DFT results

When LiNO₂ (space group Imm2) is calculated with MGGAC, the calculated smallest direct gap is 2.823 eV.
We ran GW (G₀W₀@r2SCAN) on K₄H₂ClBr (space group P2/m) (at 6 GPa) and found that its calculated smallest direct gap is 7.244 eV.
When Cs₃FrBr₄ (space group Cmmm) (-2.25% biaxial strain in the (010) plane) is calculated with DFT-r2SCAN, the calculated smallest direct gap is 4.822 eV.
When Ga₃AgAs₂Se₂ (space group P4̄m2) is calculated with CAM-B3LYP, the calculated smallest direct gap is 3.256 eV.
We ran DFT-HSE06 on AgHTe (space group P2₁/m) (on the lattice of NaHTe) and found that its calculated smallest direct gap is 1.555 eV.
When Ti₂PbO₅ (space group Pmmn) (on the lattice of CaTi2O5) is calculated with evGW@r2SCAN, the calculated smallest direct gap is 5.019 eV.
We ran DD-r2SCANH on TlAgGeF₆ (space group P312) (-3% biaxial strain in the (0001) plane) and found that its calculated smallest direct gap is 7.867 eV.
We ran DFT-HSE06 on KNa2VO4 (space group I-42m) and found that its calculated smallest direct gap is 5.664 eV.
We ran DFT-HSE06 on CsRb3H4Se4 (space group P1) (-3% uniaxial strain along [100], other dimensions held) and found that its calculated smallest direct gap is 3.668 eV.
When As4Se4Br3Cl (space group Cm) (on the lattice of Sb4Se4Br3Cl) is calculated with HISS, the calculated smallest direct gap is 1.619 eV.
We ran DFT-PBEsol on SnGe2SiSe8 (space group P-4) and found that its calculated smallest direct gap is 1.414 eV.
When GaBP₂ (space group P3m1) is calculated with MS-PBEl, the calculated smallest direct gap is 1.477 eV.
We ran HSE03 on Al₄InSb₅ (space group I4̄m2) and found that its calculated smallest direct gap is 1.510 eV.
When C5N4 (space group R3c) (at 2 GPa) is calculated with PBEsol+D3(BJ), the calculated smallest direct gap is 5.107 eV.
We ran DFT-HSE06 on orthorhombic VInO₄ (+0.75% shear strain between [010] and [001]) and found that its calculated smallest direct gap is 4.839 eV, its energy relative to the unstrained cell is 0.120 meV/atom and its shear stress is 0.375 GPa.
We ran DFT-r2SCAN on AlInCuLiTe₄ (space group I4̄) (+2% uniaxial strain along [110]) and found that its calculated smallest direct gap is 1.538 eV.